| crystal | symmetry | theory | result |
|---|---|---|---|
| Ba₄PtTi₃O₁₂ | No. 156 | r2SCAN shifted to the HSE06 gap | static refractive index n(0) 2.26; high-frequency dielectric constant 5.11; index of refraction at 589 nm 2.35; Δn(λ → ∞) 0.054; optical anisotropy Δn (589 nm) 0.074; energy at which direct absorption first reaches 1 per micrometre 2.89 eV |
| Cs2DyLuS4 | P-3m1 | r2SCAN+rVV10 shifted to the HSE06 gap | static refractive index n(0) 2.19; high-frequency dielectric constant 4.80; index of refraction at 589 nm 2.29; Δn(λ → ∞) 0.047; optical anisotropy Δn (589 nm) 0.058; Abbe coefficient 17 |
| SbNS | No. 14 | r2SCAN+rVV10 shifted to the HSE06 gap | static refractive index n(0) 2.33; high-frequency dielectric constant 5.42; index of refraction at 589 nm 2.60; Δn(λ → ∞) 0.361; optical anisotropy Δn (589 nm) 0.597; energy at which direct absorption first reaches 1 per micrometre 2.35 eV |
| AuAsAt | No. 2 | r2SCAN shifted to the HSE06 gap+SOC | static refractive index n(0) 3.73; high-frequency dielectric constant 13.9; index of refraction at 589 nm 3.40; Δn(λ → ∞) 0.935; optical anisotropy Δn (589 nm) 1.036; energy at which direct absorption first reaches 1 per micrometre 1.06 eV |
| Ti2GeO6 | P42/mnm | r2SCAN shifted to the HSE06 gap | static refractive index n(0) 2.29; high-frequency dielectric constant 5.23; index of refraction at 589 nm 2.37; Δn(λ → ∞) 0.160; optical anisotropy Δn (589 nm) 0.171; Abbe coefficient 20 |
| KNa3Au2P2 | Pm | r2SCAN shifted to the HSE06 gap | static refractive index n(0) 3.01; high-frequency dielectric constant 9.05; index of refraction at 589 nm 2.92; Δn(λ → ∞) 1.051; optical anisotropy Δn (589 nm) 1.001; energy at which direct absorption first reaches 1 per micrometre 1.29 eV |
| BaTaAsO6 | P312 | r2SCAN shifted to the HSE06 gap | static refractive index n(0) 1.88; high-frequency dielectric constant 3.54; index of refraction at 589 nm 1.91; Δn(λ → ∞) 0.080; optical anisotropy Δn (589 nm) 0.089; Abbe coefficient 38 |
| Na₂LaHgF₈ | No. 2 | r2SCAN shifted to the HSE06 gap | static refractive index n(0) 1.67; high-frequency dielectric constant 2.78; index of refraction at 589 nm 1.79; Δn(λ → ∞) 0.295; optical anisotropy Δn (589 nm) 0.446; energy at which direct absorption first reaches 1 per micrometre 2.37 eV |